First-principles data

pristine (001) facet of C54-type TiSi$_{2}$, surface Ti atom (bonded to 8 Si, and to C and Co of the adsorbate; level with the adsorbate-free surface's top heavy atom) beside reacted CoCp(CO)2 (split into C5H5Co (on Si and Ti), CO (on Ti) and CO (on Si and Ti)), adsorption density 0.64 nm⁻² / r2SCAN ΔSCF on r2SCAN+rVV10 geometries (remark: its lab check passed, but had no case like this; the thin slab distorts; the surface is metastable, as it has a lower form; its calibration, in a metal, may not carry over; other products may be lower) / Fermi-referenced Ti 2p3/2 XPS binding energy calibrated to a single measured peak: 453.63 eV
TiN(100) (clean surface), surface Ti atom (bonded to 5 N, and to O of the adsorbate; 0.1 Å above the adsorbate-free surface's top heavy atom; one of 2 alike) beside the adsorbed product of the step MoO2Cl* → MoO2* + Cl* (earlier: MoO2Cl2 dissociates at its bond to Cl), adsorption density 0.86 nm⁻² / RPBE ΔSCF on r2SCAN+rVV10 geometries (remark: its lab check passed, but had no case like this; its calibration, in a metal, may not carry over; the product may have lower forms) / Fermi-referenced Ti 2p3/2 XPS binding energy calibrated to a single measured peak: 455.15 eV
hydroxylated anatase TiO$_{2}$(001) slab with 4.7 terminally bound OH per nm² of surface, surface Ti atom (bonded to 4 O, and to 2 F of the adsorbate; 1.6 Å below the adsorbate-free surface's top heavy atom; one of 2 alike) beside reacted MoF6 (split into F5MoO (with O from the slab, on Ti) and F (on Ti)), adsorption density 0.78 nm⁻² / HSE06 ΔSCF on r2SCAN+rVV10 geometries (remark: its lab check passed, but had no case like this; the real surface's full reconstruction is left out; its calibration, in a metal, may not carry over; other products may be lower; less sure for a transition metal in a compound) / Ti 2p3/2 binding energy (referenced to the vacuum level of the adsorbate-free surface, calibrated to one measured line): 464.05 eV
monoclinic HfO$_{2}$(010) sandwiched between TiN(001) electrodes with an excess of 3.7 O atoms/nm², Ti atom (bonded to 5 N at 2.00 to 2.12 Å and 1 O at 2.18 Å; bonded to the added O; 2.1 Å into the electrode from the electrode's outer plane) at O on N's site (4.2 Å into the electrode from the electrode's outer plane) in a stack / PBEsol ΔSCF on r2SCAN geometries (remark: atoms' shifts narrowly missed their lab check; one small model of the interface) / XPS binding energy of Ti 2p3/2 with respect to the Fermi level, calibrated to a single experimental line: 455.53 eV / Ti 2p binding energy shift with respect to the average peak position within the electrode without the defect: 0.10 eV / initial-state contribution to the Ti 2p core-level shift relative to the mean line position inside the electrode without the defect: 0.19 eV / final-state shift ΔE$_{final}$(Ti 2p) from the defect-free electrode-interior average: -0.09 eV